When MgCdCaSi₂ (I4̄m2) is calculated with PBEsol, the enthalpy of formation is -0.28 eV per atom. We ran HSE06 on AgCuSn (I4mm) and found that its enthalpy of formation is 0.07 eV per atom. We ran SCAN on AgSc₃Mg₄ (Im3̄m) (remark: doubtful: it includes the strain energy of another functional's geometry) and found that its enthalpy of formation is -0.05 eV per atom. When Mo₂W₂NbC₅ (P3m1) is calculated with SCAN, the enthalpy of formation is -0.15 eV per atom. When CuAuY (I4mm) is calculated with optB88-vdW, the enthalpy of formation is -0.58 eV per atom. We ran HSE06 on PbCdAg₂Te₄ (I4̄2m) and found that its enthalpy of formation is -0.26 eV per atom. We ran MACE-MPA-0 (machine-learned potential) on Sn₂HgZnAs₄ (I4̄) and found that its enthalpy of formation is -0.09 eV per atom. When ScLuN₂ (C2/m) is calculated with LDA (remark: doubtful: it includes the strain energy of another functional's geometry), the enthalpy of formation is -2.22 eV per atom. We ran r2SCAN on MoCrTa₄Ti₄ (P1̄) and found that its enthalpy of formation is 0.02 eV per atom. When Zr₃CdN₄ (I4/mmm) is calculated with HSE06, the enthalpy of formation is -1.24 eV per atom. We ran PBEsol on Cu₄ZrMg₃ (Im3̄m) and found that its enthalpy of formation is 0.00 eV per atom. We ran r2SCAN+D3(BJ) on barium yttrium oxide (Fd3̄m) and found that its enthalpy of formation is -3.61 eV per atom. When Ac₄AsPH₄Br₂ (C2/m) is calculated with PET-MAD-S 1.6 (machine-learned potential), the enthalpy of formation is -1.45 eV per atom. When Ti₂WO₆ (C2) is calculated with BLYP (remark: doubtful: it includes the strain energy of another functional's geometry), the enthalpy of formation is -2.70 eV per atom. When CrInO₂ (R3̄m) is calculated with optB88-vdW (remark: doubtful: it includes the strain energy of another functional's geometry), the enthalpy of formation is -1.72 eV per atom. When NiCoSi2 (P21) is calculated with PBEsol, the enthalpy of formation is -0.64 eV per atom. When Ni₃FePdCr (R3m) is calculated with PBEsol (remark: not the ground state), the enthalpy of formation is 0.14 eV per atom. When Nb3In (Cmcm) is calculated with r2SCAN, the enthalpy of formation is -0.08 eV per atom. We ran r2SCAN on Fe₂Sr₂OS₂Br₂ (I4/mmm) and found that its enthalpy of formation is -1.50 eV per atom. When AgLa₃ (P4/mmm) is calculated with PBEsol, the enthalpy of formation is -0.12 eV per atom. When Sn₂Ni (Pnnm) is calculated with AM05, the enthalpy of formation is -0.19 eV per atom. We ran PET-MAD-S 1.6 (machine-learned potential) on Cu₂Li₂SeTe (P6̄m2) and found that its enthalpy of formation is -0.60 eV per atom. When PdNi2Ge4 (R-3m) is calculated with r2SCAN+rVV10, the enthalpy of formation is -0.24 eV per atom. We ran PET-OMAD-S (machine-learned potential) on Cd₆SeSTe₄ (C2) and found that its enthalpy of formation is -0.35 eV per atom. We ran PBEsol on Ag2CdSnSe3S (Pm) and found that its enthalpy of formation is -0.24 eV per atom. When MgHgO2 (P63/mmc) is calculated with PBEsol, the enthalpy of formation is -1.60 eV per atom. When Cd₂Pb₂SeSTe₂ (Pm) is calculated with LDA, the enthalpy of formation is -0.40 eV per atom. When ZnCdSeTe (P3m1) is calculated with PBEsol, the enthalpy of formation is -0.46 eV per atom. When In₄Pt₃ (Cmmm) is calculated with TPSS (remark: doubtful: it includes the strain energy of another functional's geometry), the enthalpy of formation is -0.40 eV per atom. We ran LDA on monoclinic aluminum orthoniobate and found that its enthalpy of formation is -3.23 eV per atom. We ran r2SCAN on Ti3TaRu4 (P4/mmm) and found that its enthalpy of formation is -0.74 eV per atom. When Au₂RhSc (P4/mmm) is calculated with MS2, the enthalpy of formation is -0.72 eV per atom.